DFT results

formula, symmetry, case, expt., method, remark, result
Hf₄S₂Se₃Te₃, P3m1, "neutral point defect V_{Hf} (site 4 of 4), 36-atom cell, from the pure elements", -, r2SCAN+rVV10, doubtful: it includes the strain energy of another functional's geometry, defect formation energy 5.01 eV
TiNbAlC, P-3m1, "point defect Zr_{Nb}, 12.5% Zr", -, DFT-r2SCAN, -, density of states within about 0.4 eV of the Fermi level 0.329 states/eV per atom
3C-GeC, -, "point defect N_{C}, 1 in 16", -, DFT-r2SCAN, -, lattice constant a 4.566 Å; mean distance from the doped site to its 4 nearest neighbours 2.013 Å; change in volume per atom -0.300 %
BiPO4, Cmcm, "(001) surface, 10.8 Å film", bulk BiPO4 (phase not stated): band gap = 4.2 eV (approximate value), HSE06@PBE, -, computed band gap 5.37 eV
SnGeSiN4, P21/m, "neutral Ge-on-Sn antisite, 28-atom cell", -, DFT-PBE, -, mean outward shift of the defect site's first shell of neighbours -0.134 Å; largest shift of a host atom 0.162 Å
AlGaH₆, Imma, "point defect Hg_{Al}, 1 in 4", -, MACE-MPA-0+D3(BJ) (machine-learned potential), -, substitution energy 2.70 eV
InGa₃Al₂N₆, P3m1, -, -, PBE0@PBE, -, computed widest gap near the Fermi level 2.877 eV; computed gap between filled and empty levels 2.877 eV
Al₃Ag (1 1 1) surface, Pm-3m, 11.6 Å film, -, DFT-r2SCAN, -, work function 4.01 eV
CuGaS₂, Pmn2₁, -, -, PBEsol+D3(BJ)+SOC, -, density of states within about 0.4 eV of the Fermi level 0.053 states/eV per atom
Al₃As₂Sb (1 0 0) surface, Imm2, 6.2 Å film, -, DFT-PBEsol, -, ionization energy 5.22 eV
PdTe2, P-3m1, "(10-10) surface, 14.2 Å film", -, RPBE, -, density of states within about 0.2 eV of the Fermi level 0.368 states/eV per atom
NaCl-type InSe, -, -, -, MACE-MPA-0 (machine-learned potential), -, volume 26.5 Å³/atom